Crystal & Symmetry & Case & measured & Theory & Remark & Result \\
\hline
indium monotelluride (InTe) & R3m, no. 160 & nanosheet, 2L & - & PBE+D3(BJ) & - & valence band maximum below the vacuum level 5.0 eV \\
Au4Ag & C2/m & (001) surface, 12.3 Å film & - & PET-MAD-S 1.6 (machine-learned potential) & - & surface formation energy 1.0 J/m^2 \\
NaSn$_{2}$(100) & Fmmm, no. 69 & 9.3-Å-thick slab & - & DFT-PBE & - & work function 3.4 eV \\
Nb$_{4}$W$_{2}$Ta$_{3}$Mo & Amm2, no. 38 & - & - & PET-OMat-S (machine-learned potential) & - & compression modulus 201 GPa \\
MgZnO$_{2}$ & P3m1, no. 156 & neutral missing Zn atom (VZn), 36-site supercell & Mg0.5Zn0.5O (alloy): band gap = 4.5 eV (film) & DFT-PBEsol & - & calculated maximum gap around the Fermi energy 1.936 eV; calculated HOMO-LUMO energy gap ΔE$_{HL}$ 0.000 eV \\
HfTaN$_{2}$ & Amm2, no. 38 & neutral missing N atom (VN) (site 1 of 2), 36-site supercell & - & DFT-PBEsol & - & density of electronic states g(E) within roughly 0.4 eV on either side of the Fermi level 0.331 states/eV per atom \\
chalcopyrite copper gallium diselenide(110) & I-42d, no. 122 & 12.0-Å-thick slab & bulk CuGaSe2 (I-42d): band gap = 1.64 eV & HSEsol & - & calculated energy gap 1.8 eV \\
Mo$_{6}$PtAl & Pm-3, no. 200 & neutral C in an interstitial position ($\mathrm{C_{i}}$), 32-site supercell & - & DFT-PBE & - & density of electronic states g(E) within roughly 0.4 eV on either side of the Fermi level 0.651 states/eV per atom \\
InGa3Al2P6 & P-4m2 & neutral P-on-Al antisite, 24-atom cell, from the pure elements & - & DFT-r2SCAN & doubtful: it includes the strain energy of another functional's geometry & defect formation energy 3.5 eV \\
NbW$_{3}$(010) & Cmmm, no. 65 & 9.0-Å-thick slab & - & revPBE & doubtful: it includes the strain energy of another functional's geometry & surface formation energy 2.8 J/m^2 \\
In$_{3}$Al$_{2}$AsSb$_{4}$ & Cm, no. 8 & neutral antisite Sb on the In sublattice (SbIn) (site 3 of 3), 30-site supercell & - & r2SCAN0 & - & calculated maximum gap around the Fermi energy 1.388 eV; calculated HOMO-LUMO energy gap ΔE$_{HL}$ 1.388 eV \\
In$_{2}$CN(11-20) & R-3m, no. 166 & 8.4-Å-thick slab & - & DFT-PBE & - & surface formation energy 1.1 J/m^2 \\
HfTiSe$_{4}$ & C2/m, no. 12 & - & - & r2SCAN+D3(BJ) & - & formation enthalpy -1.4 eV per atom \\
SnSSe & P3m1, no. 156 & - & - & BLYP+D3 & - & atomic volume 26 Å³ per atom \\
aluminum sulfide (Al$_{2}$S$_{3}$) & R-3c, no. 167 & (10-11) face, 7.5-Å-thick slab & bulk Al2S3 (P61): band gap = 4.1 eV & PBE+D3 & - & calculated energy gap 2.7 eV \\
NaLiSe$_{2}$ & P3m1, no. 156 & - & - & PBE+D3(BJ) & doubtful: it includes the strain energy of another functional's geometry & formation enthalpy -0.9 eV per atom \\